First-principles data

| crystal | system | theory | remark | result |
|---|---|---|---|---|
| low-density non-crystalline InGaZnO4 (mass density 4.75 g/cm³) | Zn atom (bonded to 4 O; 3.98 Å from the defect) at an O vacancy (charge 0; the missing O was bonded to 1 In, 1 Ga and 1 Zn; nearest metals In at 1.6 Å, Ga at 1.7 Å, Zn at 1.8 Å, In at 3.7 Å and Zn at 4.0 Å) | HSE06 on r²SCAN geometries | such values missed their lab check; a learned potential made the glass | ⁶⁷Zn C_Q 15.8 MHz |
| amorphous In-Zn oxide (In:Zn = 1:1) | Zn atom (bonded to 4 O; 3.40 Å from the defect) at interstitial H (charge -1; as H on metal; nearest metals Zn at 1.7 Å, In at 1.8 Å, Zn at 2.7 Å, Zn at 2.8 Å and Zn at 2.8 Å) | LAK on r²SCAN geometries | such values missed their lab check; a learned potential made the glass; usually not the lowest form at this charge | ⁶⁷Zn C_Q 20.2 MHz |
| amorphous In-Zn oxide (In:Zn = 1:3) | Zn atom (bonded to 4 O at 1.96 to 2.17 Å), defect-free, quenched sample 1 | HSE06 on r²SCAN geometries | such values missed their lab check; a learned potential made the glass | ⁶⁷Zn C_Q 45.1 MHz |
| amorphous mixed oxide of indium, gallium and zinc in the atomic proportions 1:2:1 | Zn atom (bonded to 4 O; 3.67 Å from the defect) at an O vacancy (charge 0; the missing O was bonded to 2 Ga and 1 Zn; nearest metals Ga at 1.5 Å, Ga at 1.6 Å, Zn at 2.1 Å, Zn at 3.4 Å and Ga at 3.5 Å) | r²SCAN | such values missed their lab check; a learned potential made the glass; the sign means little, as η is near 1 | ⁶⁷Zn C_Q -24.8 MHz; asymmetry parameter of the nuclear quadrupole interaction 0.94 |
| amorphous mixed oxide of indium, gallium and zinc in the atomic proportions 1:3:6 | Zn atom (bonded to 4 O; 3.77 Å from the defect) at an O vacancy holding one H (charge -1; as H on metal; the missing O was bonded to 1 In, 2 Ga and 1 Zn; nearest metals Ga at 1.7 Å, Ga at 1.7 Å, Zn at 1.9 Å, In at 2.6 Å and Ga at 3.2 Å) | HSE06 on r²SCAN geometries | such values missed their lab check; a learned potential made the glass; metals trap two of the electrons, and in HSE06 such forms are almost never as stable as charge +1 | ⁶⁷Zn C_Q 20.2 MHz |
| amorphous mixed oxide of indium, gallium and zinc in the atomic proportions 1:1:4 | Zn atom (bonded to 4 O at 1.97 to 2.04 Å), defect-free quenched configuration #3 | HSE06 on r²SCAN geometries | such values missed their lab check; a learned potential made the glass; the sign means little, as η is near 1 | ⁶⁷Zn C_Q 11.8 MHz |
| amorphous mixed oxide of indium, gallium and zinc in the atomic proportions 4:1:1 | Zn atom (bonded to 5 O; 2.70 Å from the defect) at an O vacancy (charge +2; the missing O was bonded to 3 In and 1 Zn; nearest metals In at 2.3 Å, In at 2.4 Å, In at 2.4 Å, Zn at 2.7 Å and Ga at 3.6 Å) | HSE06 on r²SCAN geometries | such values missed their lab check; a learned potential made the glass; includes a lasting rearrangement of the glass | ⁶⁷Zn C_Q -27.3 MHz |
| amorphous mixed oxide of indium, gallium and zinc in the atomic proportions 3:1:1 | Zn atom (bonded to 3 O; to 4 O without the defect; 2.37 Å from the defect) at an O vacancy holding two H (charge 0; as two H on metals; the missing O was bonded to 2 In and 2 Zn; nearest metals Zn at 1.9 Å, In at 2.2 Å, Zn at 2.5 Å, In at 2.5 Å and Zn at 3.0 Å) | r²SCAN | such values missed their lab check; a learned potential made the glass | ⁶⁷Zn C_Q 51.1 MHz; asymmetry parameter of the nuclear quadrupole interaction 0.28 |